DFT results

Ta2NbRh (Fm-3m, cubic) by r2SCAN → DOS(EF) 0.49 per eV per atom
YMnTe3 (P21/m) by r²SCAN+rVV10 → intraband plasma frequency 1.69 eV, rms band velocity at the Fermi level 2.94 ×10⁵ m/s, resistivity–mean free path product (ρλ) 56.6 ×10⁻¹⁶ Ω m², ωp,min 1.36 eV, largest principal plasma frequency 1.90 eV, ρλ product along the best axis 46.1 ×10⁻¹⁶ Ω m²
SrCa (P4/nmm, tetragonal) by r2SCAN → ε″ (interband, 3 eV) 2.1, ε″ (interband, 5 eV) 2.1
Cu2V3(P5TeO20)(PO4) (P1) by r²SCAN+U → modulus of elasticity in shear 52.0 GPa, E-modulus 132 GPa, Poisson ratio 0.27, calculated density 3.75 g/cm^3, B 86.4 GPa, universal anisotropy index (5G_V/GR + KV/KR − 6) 0.54
Ta2NbRu (P4/mmm) by r2SCAN → volume-normalized absorption cross section of a small nanosphere in water (400–700 nm) 10 μm²/μm³, volume-normalized absorption cross section of a small nanosphere in water (700–1350 nm) 3.7 μm²/μm³
Ti5Ge2Sb (I4/mcm, tetragonal) by r2SCAN → DOS(EF) (with SOC) 0.93 per eV per atom
RhGe2 (C2/m, monoclinic) by r2SCAN → theoretical bandgap energy 0.00 eV
Zr10AlSnSb4 (I422, tetragonal) by r2SCAN → intraband plasma frequency 2.50 eV, rms band velocity at the Fermi level 3.06 ×10⁵ m/s, resistivity–mean free path product (ρλ) 27.5 ×10⁻¹⁶ Ω m², ωp,min 1.60 eV, largest principal plasma frequency 3.69 eV, ρλ product along the best axis 14.3 ×10⁻¹⁶ Ω m²
Pd2Ag3Au2 (C2/m) by r2SCAN → intensity reflection coefficient at 450 nm 52 %, intensity reflection coefficient at 550 nm 56 %, intensity reflection coefficient at 633 nm 61 %, intensity reflection coefficient at 650 nm 62 %
Sc2Zr3 (R-3m) by r2SCAN → Bader volume averaged over Sc sites 16.4 Å3, Bader volume averaged over Zr sites 28.7 Å3
Sr2TiPt4Ge3 (P-4m2) by r2SCAN → Pt–Ge nearest-neighbor distance 2.49 Å, Ti–Pt nearest-neighbor distance 2.58 Å, Sr–Ge nearest-neighbor distance 3.31 Å
CaZr4(PO4)6 (R-3) by r2SCAN → m* of holes parallel to the (001) plane 4.2 m₀, mh* (∥ c) 48 m₀
MgPd4Ag (Cmmm, orthorhombic) by r2SCAN → ε″ (interband, 0.5 eV) 63, ε″ (interband, 0.75 eV) 37, ε″ (interband, 1 eV) 31, ε″ (interband, 1.25 eV) 24, ε″ (interband, 1.5 eV) 20, ε″ (interband, 2 eV) 16
CaFeSn3 (I4mm, tetragonal) by r2SCAN → average Bader charge of Ca 1.42 e, average Bader charge of Fe -0.23 e, average Bader charge of Sn -0.39 e
Sc2TaMn5B2 (P4/mbm) by r2SCAN → magnitude of the Sc spin magnetic moment with spin-orbit coupling 0.31 Bohr magnetons, magnitude of the Ta spin magnetic moment with spin-orbit coupling 0.70 Bohr magnetons, magnitude of the B spin magnetic moment with spin-orbit coupling 0.23 Bohr magnetons, total spin moment M_spin with spin–orbit coupling (SOC) 9.62 μB per formula unit
La3Zn2In2 (C2/m) by r2SCAN → In 5s PDOS per atom integrated over occupied states 1.2, DOS-weighted average of E − EF over occupied In 5s states -5.31 eV, In 5p PDOS per atom integrated over occupied states 2.2, DOS-weighted average of E − EF over occupied In 5p states -1.49 eV